First-principles data

| compound | space group | method | computed band gap [eV] |
|---|---|---|---|
| H2ILa | P-3m1, No. 164 | r2SCAN+rVV10 | 2.47 |
| F6KTl3 | I4/m, No. 87 | HSE06 | 4.51 |